Simulation summary

* tungsten dinitride (11-20) in P6422, 12.6 Å slab: HSE06 calculated E_g 0.00 eV
* MgAl2Se2S2 in C2: r2SCAN ΔE_f -1.27 eV per atom
* Ir2CoGe4, (110) film, about 10 Å thick (on the ordered crystal's own axes), with Si for the outermost Ge: LDA mean density of states in a window of roughly ±0.2 eV centred on E_F 0.639 states/eV per atom
* rocksalt scandium monosulfide in Fm-3m, Y_Sc center, 1 out of 27: PBEsol mean density of states in a window of roughly ±0.4 eV centred on E_F 0.493 states/eV per atom
* CdHg3Zn4Te8 in Pmm2, Al_Hg center (site 2 of 2), 1 out of 6: r2SCAN+SOC (remark: doubtful: it includes the strain energy of another functional's geometry) ΔE_sub 0.26 eV
* Si2CGe in Pmc21, neutral C vacancy (site 2 of 2), 32-atom cell, from the pure elements: r2SCAN+SOC (remark: doubtful: it includes the strain energy of another functional's geometry) formation enthalpy 1.00 eV
* PtCu3 in Pm-3m: MS-PBEl mean density of states in a window of roughly ±0.4 eV centred on E_F 0.512 states/eV per atom
* Pt4S3Se5, sheet: HISS (remark: doubtful) E_vac − E_CBM 4.18 eV
* Sr2CuP2O8 (001) in C2/m, 6.3 Å slab: HISS (remark: not the ground state) E_vac − E_CBM 3.11 eV
* Ti2Cu3Si (10-10) in P63/mmc, 8.4 Å slab: PBEsol mean density of states in a window of roughly ±0.2 eV centred on E_F 0.712 states/eV per atom, spin polarization ratio near the Fermi energy 12.93 %, largest single-site spin moment (m_max) 0.972 μB
* La2PdSb2 in P63mc, Pd_i× center, 40-atom supercell: HISS mean density of states in a window of roughly ±0.4 eV centred on E_F 0.110 states/eV per atom
* Cd6SSe5 in P31m: r2SCAN a 7.470 Å, lattice parameter c 7.032 Å, ρ_calc 5.382 g/cm^3, mean NN distance 2.612 Å, mean interatomic distance between cadmium and its 4 nearest neighbouring atoms 2.640 Å
* Hf2VS3Se3 in Cm, nanosheet, 1-layer: HSE12s net magnetization 0.18 μB per atom
* Li2BaSiSSe3 in Cm: HSE06 a 8.337 Å, b lattice parameter 9.745 Å, lattice parameter c 6.301 Å
* Rh2CoSn in I4/mmm: N12 mean density of states in a window of roughly ±0.2 eV centred on E_F 1.019 states/eV per atom, average electron speed at the Fermi level 2.650 10⁵ m/s, spin polarization ratio near the Fermi energy -36.55 %, largest single-site spin moment (m_max) 1.530 μB
* HfTi3Ta4Cr4 in P2/m: PBEsol volume per atom 15.3 Å3/atom